First-principles data

PET-OMat-S (machine-learned potential) run on Al5GaN4AsP (space group No. 143) finished: E_f = -0.8 eV per atom
PET-OMat-S (machine-learned potential) run on ordered In0.8Al0.2N (space group No. 12) finished: E_f = 0.0 eV per atom
MACE-MPA-0 (machine-learned potential) run on HfSn2SiO8 (space group No. 47) finished: E_f = -2.4 eV per atom
vdW-DF-C09 run on LaTe3 (space group Cmcm) finished: E_f = -1.1 eV per atom
SevenNet-0 (machine-learned potential) run on ordered InP0.6As0.4 (space group No. 119) finished: E_f = -0.2 eV per atom
PBE run on TiNb2MoN4 (space group No. 164) (remark: doubtful: it includes the strain energy of another functional's geometry) finished: E_f = -1.2 eV per atom
r2SCAN run on akimotoite (MgSiO3) (remark: doubtful: it includes the strain energy of another functional's geometry) finished: E_f = -3.0 eV per atom [lab value: formation enthalpy = -1490 kJ/mol (ilmenite, 298 K)]
LDA run on 2H-NbS2 (space group No. 194), freestanding sheet, 1 layer thick (remark: doubtful: it includes the strain energy of another functional's geometry) finished: E_f = -1.3 eV per atom
PBEsol run on NiCo2SiGe (space group P-6m2) (remark: doubtful: it includes the strain energy of another functional's geometry) finished: E_f = -0.3 eV per atom
PBEsol run on chalcopyrite CuGaSe2 finished: E_f = -0.5 eV per atom [lab value: formation enthalpy = -316.6 kJ/mol, or -0.8203 eV/atom]
rVV10 run on HfWO5 (space group Pmma) (remark: doubtful: it includes the strain energy of another functional's geometry) finished: E_f = -2.8 eV per atom
LDA run on ordered Sc0.5Al0.5N (space group No. 166) (remark: doubtful: it includes the strain energy of another functional's geometry) finished: E_f = -2.0 eV per atom
PBEsol run on ordered InTe0.75S0.25, freestanding sheet (remark: doubtful: it includes the strain energy of another functional's geometry) finished: E_f = -0.3 eV per atom
optB88-vdW run on Ge2RhVTe6, freestanding sheet (remark: doubtful: it includes the strain energy of another functional's geometry) finished: E_f = -0.1 eV per atom
rev-vdW-DF2 run on HfTaSe2Te2 (space group No. 6), freestanding sheet, 1 layer thick (remark: doubtful: it includes the strain energy of another functional's geometry) finished: E_f = -0.7 eV per atom
PET-OMat-S (machine-learned potential) run on VMoGe4 (space group No. 11) finished: E_f = -0.1 eV per atom
PBEsol run on NiSi2 (space group No. 225) finished: E_f = -0.5 eV per atom [lab value: formation enthalpy = -85.8 kJ/mol]
PET-OMat-S (machine-learned potential) run on ordered GaSb0.25As0.5P0.25 (space group No. 111) finished: E_f = -0.3 eV per atom
PBEsol run on Na3LiV4O12 (space group C2) finished: E_f = -2.4 eV per atom
PET-OMat-S (machine-learned potential) run on CuNi3 (space group Pm-3m) finished: E_f = 0.0 eV per atom
PBEsol run on CaFe2PAs (space group I4mm) finished: E_f = -0.8 eV per atom
PBEsol run on Ga3FeO6 (space group No. 146) finished: E_f = -1.7 eV per atom
PET-OMAD-S (machine-learned potential) run on hexagonal GaTe, freestanding sheet, 1 layer thick (remark: doubtful: it includes the strain energy of another functional's geometry) finished: E_f = -0.3 eV per atom
TPSS run on LaYSc2O6 (space group No. 31) (remark: doubtful: it includes the strain energy of another functional's geometry) finished: E_f = -3.6 eV per atom